Task: estimate the HSE result for Y_S in free-standing monolayer 2H-MoS2 (remark: such sites, shapes and spins missed their lab check).
Answer: net spin magnetic moment (q = +1) 2 μ_B, nearest-neighbor Y–Mo distance in charge state +1 2.97 Å, Bader partial charge on the Y atom, cell charge +1 1.74 e, net spin magnetic moment (q = 0) 1 μ_B, nearest-neighbor Y–Mo distance in charge state 0 2.85 Å and Bader partial charge on the Y atom, cell charge 0 1.65 e

Q: What does HSE give for H_i point defect near the interface of a-Al2O3 on a-InGaZnO4 (1.7 Å deep in the amorphous InGaZnO4 measured from interface #1, number of bonds: 1 to O for charge +1 e, 2 to In for charge -1 e) (remark: one site in one model; its depth differs with its charge)?
A: The integrated spin density in charge state -1 is 0.00 μ_B, the shortest interatomic distance from the H atom to a bonded neighbour, In, charge state -1 is 1.849 Å and the IAO-based partial atomic charge on H at total charge -1 is -0.21 e.

Task: estimate the HSE result for near-interfacial interstitial H in a stack of nitrided SiO2 on the polar faces of 4H-SiC (d = 3.5 Å into a-SiO2 from interface #1, 4H-SiC(0001) (Si face)/SiO2 (nitrided), CN = 1 (to O) for q = +1, CN = 1 (to Si) for q = -1) (remark: one site in one model).
Answer: integrated spin density in charge state -1 0.00 μ_B, shortest interatomic distance from the H atom to a bonded neighbour, Si, charge state -1 1.51 Å and IAO-based partial atomic charge on H at total charge -1 -0.25 e

Task: estimate the HSE result for an O vacancy with added 2 F near the interface of SiO2 on the polar faces of GaN (0.7 Å into amorphous SiO2 from interface 1 (Ga face, (0001), of GaN)) (remark: one site in one model).
Answer: integrated spin density in charge state 0 0.00 μ_B

Task: estimate the HSE result for Ni_Mo in free-standing monolayer 2H-MoSe2 (remark: the spin is unsure; such sites, shapes and spins missed their lab check).
Answer: net spin magnetic moment (q = +1) 3 μ_B and net spin magnetic moment (q = -1) 5 μ_B

Task: estimate the HSE result for Pt_Mo in free-standing monolayer 2H-MoTe2 (remark: may be a broken-symmetry spin state; such sites, shapes and spins missed their lab check).
Answer: net spin magnetic moment (q = -2) 0.0 μ_B

Q: What does HSE give for Si_i (intralayer) in free-standing monolayer 2H-WS2 (remark: the same atoms are lower as another defect; such sites, shapes and spins missed their lab check)?
A: The net spin magnetic moment (q = +1) is 1 μ_B, the nearest-neighbor Si–S distance in charge state +1 is 2.11 Å, the Bader partial charge on the Si atom, cell charge +1 is 2.39 e, the net spin magnetic moment (q = 0) is 2 μ_B, the nearest-neighbor Si–S distance in charge state 0 is 2.13 Å and the Bader partial charge on the Si atom, cell charge 0 is 2.29 e.

Task: estimate the HSE result for an O vacancy near the interface of amorphous SiO2 on amorphous InGaZnO4 (model 2) (0.5 Å into the amorphous InGaZnO4 from interface 1, at a site bonded to 1 In + 1 Si + 1 Zn) (remark: one site in one model).
Answer: integrated spin density in charge state +2 0.00 μ_B and shortest interatomic distance across the vacant site, Zn-In, for charge state q = +2 3.47 Å